Calculated properties

Formula, Symmetry, System, Functional, Ionization energy [eV]
Al1 Ga1 In1 P3(010) slab, "Imm2, no. 44", t_film = 4.0 Å, DFT-r2SCAN, 5.74